DFT results

At the r2SCAN+rVV10 level, monoclinic PdTlTe (space group C2/m) shows a per-atom electron population of the occupied Tl(6s) states of 1.7, a centroid of the occupied Tl 6s PDOS (EF = 0) of -5.78 eV, a per-atom electron population of the occupied Tl(6p) states of 1.3, a per-atom electron population of the occupied Pd(4d) states of 9.3, a centroid of the occupied Pd 4d PDOS (EF = 0) of -3.10 eV and a per-atom electron population of the occupied Te(5s) states of 1.8.
At the DFT (r2SCAN) level, La2PdCu5 (space group Cmcm) shows a per-atom electron population of the occupied Cu(3d) states of 9.7 and a centroid of the occupied Cu 3d PDOS (EF = 0) of -3.07 eV.
According to DFT (r2SCAN), La8PdZn2 (space group C2/m) has a per-atom electron population of the occupied La(5d) states of 2.4, a centroid of the occupied La 5d PDOS (EF = 0) of -1.16 eV, a per-atom electron population of the occupied La(4f) states of 0.1, a centroid of the occupied La 4f PDOS (EF = 0) of -0.92 eV, a per-atom electron population of the occupied Pd(4d) states of 9.2 and a centroid of the occupied Pd 4d PDOS (EF = 0) of -3.42 eV.
According to DFT (r2SCAN), HfTiMoAl (space group F-43m) has a per-atom electron population of the occupied Hf(5d) states of 3.1, a centroid of the occupied Hf 5d PDOS (EF = 0) of -2.00 eV, a per-atom electron population of the occupied Ti(3d) states of 2.8, a centroid of the occupied Ti 3d PDOS (EF = 0) of -1.48 eV, a per-atom electron population of the occupied Mo(4d) states of 5.5 and a centroid of the occupied Mo 4d PDOS (EF = 0) of -1.62 eV.
According to DFT (r2SCAN), tetragonal Ru3Ta2La (space group P4/mmm) has a per-atom electron population of the occupied La(5d) states of 2.4, a centroid of the occupied La 5d PDOS (EF = 0) of -1.70 eV, a per-atom electron population of the occupied La(4f) states of 0.2, a centroid of the occupied La 4f PDOS (EF = 0) of -1.08 eV, a per-atom electron population of the occupied Ta(5d) states of 3.7 and a centroid of the occupied Ta 5d PDOS (EF = 0) of -3.35 eV.
At the r2SCAN+rVV10 level, hexagonal AgPdBa2Sb2 (space group P-6m2) shows a per-atom electron population of the occupied Sb(5s) states of 1.7, a centroid of the occupied Sb 5s PDOS (EF = 0) of -8.94 eV, a per-atom electron population of the occupied Sb(5p) states of 4.4 and a centroid of the occupied Sb 5p PDOS (EF = 0) of -1.83 eV.
According to r2SCAN+rVV10, monoclinic Ti5S8 (space group Cm) has a per-atom electron population of the occupied Ti(3d) states of 2.8, a centroid of the occupied Ti 3d PDOS (EF = 0) of -3.34 eV, a per-atom electron population of the occupied S(3p) states of 4.6 and a centroid of the occupied S 3p PDOS (EF = 0) of -4.00 eV.
According to DFT (r2SCAN), monoclinic In2Zn2Ba3 (space group C2/m) has a per-atom electron population of the occupied Ba(5p) states of 6.0, a centroid of the occupied Ba 5p PDOS (EF = 0) of -14.10 eV, a per-atom electron population of the occupied Zn(3d) states of 10, a centroid of the occupied Zn 3d PDOS (EF = 0) of -7.30 eV, a per-atom electron population of the occupied In(5s) states of 1.6 and a centroid of the occupied In 5s PDOS (EF = 0) of -4.99 eV.